First-principles data

RhYC (space group P4<sub>2</sub>/mmc, No. 131) by HSE06 => compression modulus 145 GPa
Mo<sub>3</sub>WTa<sub>4</sub> (space group C2/m, No. 12) by EAM (force field) => compression modulus 223 GPa
MnTl<sub>2</sub>GeTe<sub>4</sub> (space group I-42m, No. 121) by MACE-MPA-0 (machine-learned potential) => compression modulus 21 GPa
Nb2WMo (space group P4/mmm) by r2SCAN => compression modulus 235 GPa
CrMnB<sub>8</sub> (space group P2/m, No. 10) by r2SCAN => compression modulus 281 GPa
Cd<sub>5</sub>HgS<sub>4</sub>Te<sub>2</sub> (space group P3m1, No. 156) by PBEsol => compression modulus 52 GPa
Ti<sub>2</sub>ScN<sub>3</sub> (space group P-3m1, No. 164) by PBEsol => compression modulus 270 GPa
NiCoMo<sub>2</sub>Si<sub>2</sub> (space group F-43m, No. 216) by PET-OMat-S (machine-learned potential) => compression modulus 177 GPa